{"compound": "lithium gold phosphide (Li2AuP)", "space_group": "P6_3/mmc", "system": "(0001) facet, 15.6 Å film", "method": "GGA-PBEsol", "work function φ [eV]": 2.02}
{"compound": "ruthenium nickel germanide (RuNiGe2)", "space_group": "P2_1", "system": "(100) facet, 4.8 Å film", "method": "GGA-PBE", "work function φ [eV]": 4.47}
{"compound": "As2Te3", "system": "sulfur replacing arsenic (S_As) (3-fold site) in a sheet, 8.33% S", "method": "AM05", "work function φ [eV]": 4.46}
{"compound": "gallium phosphide (GaP)", "space_group": "R-3m", "system": "(0001) facet, 12.6 Å film", "method": "DFT-LDA", "work function φ [eV]": 4.69, "measured": "GaP (F-43m): work function 4.8 eV"}
{"compound": "IrO2", "system": "(100) film, about 11 Å thick", "method": "RPBE", "work function φ [eV]": 5.89}
{"compound": "HfNi4As2", "space_group": "P42/mnm", "system": "(001) surface, 5.6 Å film", "method": "revPBE", "work function φ [eV]": 4.19}
{"compound": "intermetallic FePtNi", "space_group": "P3m1", "system": "(11-20) facet, 5.3 Å film", "method": "GGA-PBEsol", "work function φ [eV]": 4.80}
{"compound": "intermetallic TiTa", "space_group": "Cmmm", "system": "(010) facet, 6.9 Å film", "method": "RPBE", "work function φ [eV]": 4.06}
{"compound": "Sn2TeS2Se", "space_group": "Cm", "system": "two-dimensional (2D) nanosheet, 2 layers", "method": "vdW-DF-cx", "remark": "doubtful", "work function φ [eV]": 5.56}
{"compound": "Li", "system": "(110) film, about 7 Å thick, with Ag for the outermost Li", "method": "GGA-PBE", "work function φ [eV]": 4.04}
{"compound": "intermetallic PdNi2", "space_group": "P-3m1", "system": "(11-20) facet, 6.5 Å film", "method": "GGA-PBEsol", "work function φ [eV]": 4.69}
{"compound": "intermetallic RuFe", "system": "film, in (110) orientation,, about 8 Å thick", "method": "PBE+rVV10L", "work function φ [eV]": 4.91}